Calculations on CsRbSe (P42/mmc) with r2SCAN meta-GGA yield a volume per atom of 47 Å3/atom.

Calculations on LaYGa₂Ge₂ (P3̄m1, #164) with DFT (PBEsol) (remark: doubtful: the cell's symmetry or starting geometry may have kept it from a lower structure) yield an out-of-plane (c-axis) ρλ product of 34.40 10⁻¹⁶ Ω m².

With MACE-MPA-0 (machine-learned potential), we obtain for BaNi3Zn2 (P6/mmm) a lowest ω_opt(Γ) (< 0 if imaginary) of 36.88 1/cm.

Calculations on PbGe₅SiC (Pmm2, #25) with HSE06 hybrid DFT yield a DOS within ~0.4 eV of E_F of 0.074 states/eV per atom and a mixing enthalpy with respect to Pmm2 PbGe₅Si₂ and Pmm2 PbGe₅C₂ of 51.54 meV per atom.